* two-step (AB) thermal ALD of Mo on single-crystal Mo(321), A = MoO2Cl2, B = H2O, doses: 10 Pa for 2 s then 100 Pa for 10 s, with 5 s purges: a mean-field microkinetic model on RPBE//rev-vdW-DF2 (worse than guessing on published processes) (remark: this model missed its lab check; every site acts as a step edge in the model; saturation is unsure, as dense layers rebuild the surface; no growth of Mo; that may be false, as this functional puts deposition too far uphill) net Mo growth per cycle (100 °C) 0.00 atoms/nm², net Mo growth per cycle (200 °C) 0.00 atoms/nm², net Mo growth per cycle (300 °C) 0.00 atoms/nm², net Mo growth per cycle (400 °C) -0.027 atoms/nm²
* the gas-phase reaction MoF3(OH)2 → MoF2(OH)2 + F: PBE0-D3(BJ) Mo-F distance to the leaving ligand in the reactant 1.901 Å, total Wiberg-Mayer bond order to the leaving ligand 0.65, relaxed force constant of the bond that breaks 345 N/m, Bader charge on the leaving ligand in the reactant -0.68 e, electronic dissociation energy to unrelaxed fragments 485 kJ/mol
* amorphous InGaZnO4 (cooled at 270 K/ps), Ga atom (bonded to 4 O; 3.87 Å from the defect) at interstitial H (charge +1; as a hydroxyl; nearest metals Ga at 2.3 Å, Ga at 2.7 Å, Zn at 2.7 Å, In at 2.8 Å and Zn at 3.0 Å): HSE06 on r2SCAN geometries (remark: such values missed their lab check; a learned potential made the glass) quadrupole coupling C_Q of ⁷¹Ga -14.2 MHz
* oxygen vacancy (V_O) in amorphous indium zinc oxide with In:Zn = 2:1, model 8 (168 atoms/cell): DFT (r2SCAN) (remark: a learned potential made the glass; not checked against measurements) mean energy over all O sites, relative to the most stable form found (charge +2, each only locally relaxed) 1.74 eV, standard deviation of the energy over all O sites (charge +2, each only locally relaxed) 0.64 eV
* monoclinic HfO2 (space group P21/c), vanadium (V, which isn't a vacancy) on Hf's site: hybrid DFT (HSE06) distance from the V atom to its nearest neighbour, O (charge -2) 2.03 Å, displacement of the V atom from the lattice site (charge -2) 0.21 Å
* amorphous In-Zn oxide (In:Zn = 1:3), Zn atom (bonded to 4 O; 2.56 Å from the defect) at interstitial H (charge -1; as a hydroxyl; nearest metals In at 2.4 Å, Zn at 2.5 Å, Zn at 2.6 Å, Zn at 2.8 Å and Zn at 2.9 Å): DFT (r2SCAN) (remark: such values missed their lab check; a learned potential made the glass; it may ionize in a larger cell; metals trap two of the electrons, and in HSE06 such forms are almost never as stable as charge +1; includes a lasting rearrangement of the glass) quadrupole coupling C_Q of ⁶⁷Zn 21.6 MHz, field-gradient asymmetry η 0.86
* the gas-phase dissociative electron attachment e⁻ + Ta(NMe2) → Ta + NMe2⁻: r2SCAN-D4//ωB97X-D3(BJ) (remark: not checked against measurements; an atom's spin-orbit lowering may be too small) thermochemical threshold energy at 0 K 3.30 eV
* Ni4Sc3Si4 (space group #71), r2SCAN-relaxed structure, a < b < c: LAK + Boltzmann transport with a constant mean free path (remark: the same calculation in r2SCAN missed its lab check; a component's sign depends on the scattering that is assumed) ordinary weak-field Hall coefficient at 295 K (negative if electron-like) (field along a) 6.40 ×10⁻¹⁰ m³/C, ordinary weak-field Hall coefficient at 295 K (negative if electron-like) (field along b) 4.40 ×10⁻¹⁰ m³/C, ordinary weak-field Hall coefficient at 295 K (negative if electron-like) (field along c) -2.55 ×10⁻¹⁰ m³/C, ordinary weak-field Hall coefficient at 295 K (negative if electron-like) (averaged over directions) 2.75 ×10⁻¹⁰ m³/C